{"compound": "Rh3Se8", "space_group": "R-3", "system": "Ni substituting for Rh, 1 in 9", "method": "r²SCAN", "lattice constant a [Å]": 8.553, "lattice constant c [Å]": 10.31, "mean distance from the doped site to its 6 nearest neighbours [Å]": 2.511, "change in volume per atom [%]": -0.234}
{"compound": "Ga6P4SbAs", "space_group": "C222", "method": "HSE", "lattice constant a [Å]": 5.611, "lattice constant b [Å]": 16.84, "lattice constant c [Å]": 5.611}